{"compound": "gadolinium tungsten nitride (GdWN3)", "space_group": "Pna21, no. 33", "system": "neutral N monovacancy, nitrogen chemical potential at its upper limit", "method": "r2SCAN meta-GGA", "formation enthalpy [eV]": 2.14}
{"compound": "MnRu3Ga4 intermetallic", "space_group": "Im-3m, no. 229", "system": "neutral Mn monovacancy, manganese chemical potential at its upper limit", "method": "r2SCAN meta-GGA", "formation enthalpy [eV]": -0.03}